- TaPd2 in I4/mmm, (001) surface, 12.5 Å film: HSE06 hybrid DFT (remark: doubtful: it includes the strain energy of another functional's geometry) surface energy σ 2.21 J/m^2
- cubic CoIn4 in #221: LAK mean density of states in a window of roughly ±0.4 eV centred on EF 0.451 states/eV per atom
- tetragonal La2SnGe2 in #127: MS-PBEl formation energy -0.86 eV/atom
- Ir2Co2NiAl5, slab cut parallel to the (110) plane, film thickness ca. 8 Å, Miller indices {101} in the underlying tetragonal lattice, Pt substitution at the outermost Al positions: DFT-LDA magnetic moment 0.11 μB/atom
- monoclinic Mg3Pb4Se7 in #12, (110) slab, slab thickness = 8.0 Å: vdW-DF2 theoretical smallest direct gap 1.809 eV
- orthorhombic Ca2Zn3Ga4Si in #21, Al_Ga defect (site 3 of 3), 1 out of 12: r2SCAN meta-GGA mean density of states in a window of roughly ±0.4 eV centred on EF 0.236 states/eV per atom
- tetragonal PdRh2S4 in #141: DFT-LDA mean density of states in a window of roughly ±0.4 eV centred on EF 0.605 states/eV per atom
- monoclinic K2AcBiSe4 in #10, Ba_Ac defect, 1 out of 4: r2SCAN meta-GGA substitution energy 2.42 eV
- monoclinic Ge4Si3 in #8, C_Ge defect (site 6 of 8), 1 out of 24: r2SCAN meta-GGA a-axis lattice constant 16.97 Å, lattice parameter b 3.905 Å, c-axis length 9.521 Å, mean distance between the dopant and its 4 nearest neighbours 2.063 Å, volumetric strain based on volume per atom -2.900 %
- Ni2AuGa, slab cut parallel to the (100) plane, about 9 Å thick, orientation given in the ordered crystal's axes, with cobalt in place of the outermost nickel: r2SCAN meta-GGA (remark: doubtful) vacuum work function 4.23 eV
- hexagonal Pt3Pd in #194, (0001) slab, slab thickness = 7.0 Å: r2SCAN meta-GGA vacuum work function 5.79 eV
- tetragonal Ti4Pt4GeSi3 in #121: PBEsol+DMFT maximum long-time d-shell magnetic moment in the paramagnetic phase 0.032 μ_B, max. instantaneous d moment 1.575 μ_B
- trigonal MgLaCu2Ga2 in #164, (11-20) slab, slab thickness = 8.5 Å: r2SCAN+SOC mean density of states in a window of roughly ±0.2 eV centred on EF 0.709 states/eV per atom
- Sn3TeSe8 in R-3m, sheet, 2 layers: r2SCAN meta-GGA CBM depth below vacuum 5.41 eV
- rhombohedral Sc3IrO6 in #148, Y_Sc defect, 1 out of 12: DD-r2SCANH theoretical maximum bandgap in the neighbourhood of the Fermi energy 4.412 eV, theoretical highest occupied to lowest unoccupied eigenvalue gap 4.412 eV
- orthorhombic CdHg4S2Se3 in #44, (100) slab, slab thickness = 6.4 Å: DFT-LDA theoretical smallest direct gap 0.791 eV
- Ti2NbC, slab cut parallel to the (100) plane, about 10 Å thick, orientation given in the ordered crystal's axes, with chromium in place of the outermost titanium: HSE06 hybrid DFT theoretical electronic band gap 0.00 eV
- orthorhombic SrCaZnP2 in #36: r2SCAN meta-GGA atomic volume 23.4 Å^3/atom
- Ba4SnPbBi5 in Pm: HSE06 hybrid DFT mean density of states in a window of roughly ±0.4 eV centred on EF 0.378 states/eV per atom
- WPtAl in I-4m2, Ge substituting for Al (next to 6 Pt and 6 W), 1 in 8: r2SCAN+D3(BJ)-ATM mean density of states in a window of roughly ±0.4 eV centred on EF 0.437 states/eV per atom
- TiNi2Al in Fm-3m, (110) surface, 4.1 Å film: r2SCAN meta-GGA mean density of states in a window of roughly ±0.2 eV centred on EF 1.015 states/eV per atom
- hexagonal Lu5Tl3 in #193, Va_Tl^{0} defect, periodic cell with 32 atoms: DFT (PBEsol) mean density of states in a window of roughly ±0.4 eV centred on EF 0.965 states/eV per atom
- tetragonal V6MnCo in #123, Ga_Co defect, 1 out of 4: r2SCAN meta-GGA mean density of states in a window of roughly ±0.4 eV centred on EF 0.945 states/eV per atom
- TaWMo6 in P4/mmm, neutral Ta-on-Mo antisite (site 3 of 3), 32-atom cell, from the pure elements: r2SCAN-L (remark: doubtful: it includes the strain energy of another functional's geometry) formation energy E_f -0.17 eV